First-principles data

alpha-cristobalite SiO2 (101) surface carrying 4.9 × 10¹⁴ single silanols/cm², band of the antisymmetric C-H stretch of CH3 bonded to N (the lower in wavenumber of 2 such; 3 modes per cell) at the reacting site after the step Zn-O-H* + Hf(NMe2)4 → Zn-O-Hf(NMe2)3* + HNMe2 (earlier: ZnMe2 binds at O-H and loses Me as CH4, then H2O replaces the grafted group's Me with OH, releasing CH4), cell covering 1.6 square nanometres by PBEsol (remark: such values missed their lab check in r2SCAN+rVV10; the product may have lower forms) → intensity-weighted band centre (harmonic) 2904 cm^-1